crystal	system	functional	share of the mode's kinetic energy (on the defect's Si)	share of the mode's kinetic energy (on a nearby Ga, the highest in share of 3 such)	share of the mode's kinetic energy (on an N 1.35 Å from the defect's N)	share of the mode's kinetic energy (on a nearby Ga, the 2nd highest in share of 3 such)	share of the mode's kinetic energy (on the defect's N)	share of the mode's kinetic energy (on a nearby Ga, the 3rd highest in share of 3 such)
gallium nitride	Si-N pair ($\mathrm{Si_{Ga}}$–$\mathrm{N_{i}}$), charge +1, Cs symmetry, local vibrational mode: the 11th highest of 11, in a phonon gap	r2SCAN	0.20	0.13	0.13	0.12	0.10	0.07